Calculated properties

compound & space group & method & remark & result \\
\hline
Sc$_{4}$CoNi$_{2}$Au & R$\bar{3}$m & r2SCAN & - & resistivity times mean free path along worst axis 48.6 ×10⁻¹⁶ Ω m² \\
Hf$_{2}$VCr$_{3}$ & R$\bar{3}$m & r2SCAN & - & states at the Fermi level per eV per atom of its element (Hf 5d) 0.69; states at the Fermi level per eV per atom of its element (V 3d) 0.63; states at the Fermi level per eV per atom of its element (Cr 3d) 0.64 \\
MgAlB$_{4}$ & Pbam & r2SCAN & - & interband ε2 (3 eV) 4.8; interband ε2 (5 eV) 12 \\
LaAg$_{2}$Al$_{10}$ & Fmmm & r2SCAN & - & nearest neighbours (Al–Al) 2.67 Å; nearest neighbours (Ag–Ag) 2.68 Å; nearest neighbours (La–Al) 3.33 Å \\
Ti$_{2}$MnNiIr$_{2}$Ga$_{2}$ & P$\bar{4}$m2 & r2SCAN & - & sizes of spin moments (with spin-orbit coupling, Ti) 0.18 μB; sizes of spin moments (with spin-orbit coupling, Mn) 3.44 μB; sizes of spin moments (with spin-orbit coupling, Ni) 0.56 μB; net spin moment (with spin-orbit coupling) 2.56 μB per formula unit \\
MgIn$_{2}$O$_{4}$ & Cm & r2SCAN & - & energy of formation -2.14 eV per atom \\
C12H14N2O3S3 & P-1 & r2SCAN+rVV10 & - & distance to the next valence band 0.46 eV \\
C$_{16}$H$_{18}$N$_{4}$Na$_{2}$O$_{12}$V$_{2}$ & P$\bar{1}$ & r2SCAN+rVV10 & - & bulk modulus 18 GPa \\
W$_{2}$O$_{5}$ & P2/m & HSE06 & - & calculated band gap 0.00 eV \\
Mg$_{2}$MnPuO$_{6}$ & R3 & r2SCAN+U & - & site moments (Mn) 2.88 μB; site moments (Pu) 3.45 μB \\
Co$_{2}$Pt & I4$_{1}$/amd & r2SCAN & - & log moment slope with log volume 0.31; hydrostatic bulk modulus 223 GPa \\
Cu(H$_{2}$PO$_{2}$)$_{2}$ & P2$_{1}$/c & r2SCAN+rVV10 shifted to the HSE06 gap & - & refractive index at long wavelengths 1.67; electronic permittivity 2.79; refractive index at 589 nm 1.69; birefringence at long wavelengths 0.067; birefringence at 589 nm 0.073; Abbe number 50 \\
NiCu$_{3}$ & I4/mmm & r2SCAN & metallic, and in good metals electrons carry most of the heat & bulk over shear modulus 2.70; longitudinal sound speed 5.38 km/s; transverse sound speed 2.68 km/s; mean sound speed 3.00 km/s; Debye temperature 401 K; minimum lattice thermal conductivity 1.2 W/(m K) \\
V$_{4}$AlGeC$_{2}$ & P$\bar{6}$m2 & r2SCAN & - & mean interband ε2 from 800 to 2500 nm 33 \\
CaYAuTe$_{2}$Se & Cmcm & r2SCAN+rVV10 & - & bulk modulus 52 GPa \\
Y$_{4}$ZrIr$_{5}$ & P4/mmm & r2SCAN & - & interband ε2 (0.5 eV) 101; interband ε2 (0.75 eV) 63; interband ε2 (1 eV) 41; interband ε2 (1.25 eV) 27; interband ε2 (1.5 eV) 18; interband ε2 (2 eV) 11 \\